Simulation summary

[optB86b-vdW] BiTeSe4(011) slab (P2/m, #10): work function φ = 5.07 eV
[DFT-r2SCAN] Bi6Rh2Ni(010) slab (Pnnm, #58), treated as non-magnetic: work function φ = 4.29 eV
[DFT-r2SCAN] Ta3Hf5N12(0001) slab (R-3, #148): work function φ = 5.67 eV
[DFT-r2SCAN] Mo4Nb2C5(131) slab (C2/m, #12): work function φ = 4.05 eV
[DFT-r2SCAN] LaRu3B2 (P6/mmm), (20-21) surface: work function φ = 3.39 eV
[r2SCAN+rVV10] Y2NiSb2 (I-42d), (100) surface, no spin: work function φ = 3.73 eV
[DFT-r2SCAN] Pd2Ti(103) slab (I4/mmm, #139): work function φ = 4.38 eV
[DFT-r2SCAN] AuNbTaN(150) slab (Cmcm, #63): work function φ = 3.89 eV
[r2SCAN+rVV10] La5Ge3 (P63/mcm), (11-22) surface: work function φ = 3.03 eV
[DFT-r2SCAN] Sc2SbS(110) slab (Pnma, #62): work function φ = 3.00 eV
[DFT-r2SCAN] Mo2W2C3(110) slab (Pmn21, #31): work function φ = 4.12 eV
[DFT-r2SCAN] ordered Ba0.5Ca0.5Pd2Si2(103) slab (P4/mmm, #123): work function φ = 3.70 eV
[DFT-r2SCAN] PdBa(21-30) slab (P63/mmc, #194): work function φ = 2.23 eV
[DFT-r2SCAN] Mn5As4 (Cmc21), (010) surface: work function φ = 4.23 eV
[DFT-r2SCAN] V4CsO10(001) slab (C2/m, #12): work function φ = 5.36 eV
[DFT-r2SCAN] Al3Ac(100) slab (Cmcm, #63): work function φ = 3.49 eV
[DFT-r2SCAN] CoFeSi2(100) slab (P21, #4): work function φ = 4.60 eV
[r2SCAN+D4] Ra2P(110) slab (I-42d, #122): work function φ = 2.35 eV
[DFT-r2SCAN] Pd3Hf(11-20) slab (P63/mmc, #194): work function φ = 4.39 eV
[DFT-r2SCAN] AlZnCu2Pt4(021) slab (Cmmm, #65): work function φ = 4.82 eV
[DFT-r2SCAN] TiRh2Ge(213) slab (I4/mmm, #139): work function φ = 4.54 eV
[DFT-r2SCAN] Li2PdAl (P42/mmc), (113) surface: work function φ = 3.56 eV
[DFT-r2SCAN] Re2Hf3N(100) slab (P4132, #213): work function φ = 3.69 eV
[r2SCAN+rVV10] La3Sb3N(110) slab (C2/m, #12): work function φ = 3.04 eV